{"compound": "Ga2S2Te", "space_group": "I41md, #109", "system": "(100) surface plane, 14.5 Å film", "method": "HSE06@PBE", "calculated band gap [eV]": 2.69}
{"compound": "MgAu2SiS4", "space_group": "Pmn21, #31", "system": "atomically thin sheet, 2 layers", "method": "PBE+D3(BJ)", "calculated band gap [eV]": 1.76}
{"compound": "In6SbAs2P3", "space_group": "P31m, #157", "method": "HSE06", "calculated band gap [eV]": 0.40}
{"compound": "MgCdZn2S4", "space_group": "Cm, #8", "system": "(010) surface plane, 3.9 Å film", "method": "HSE06", "calculated band gap [eV]": 4.07}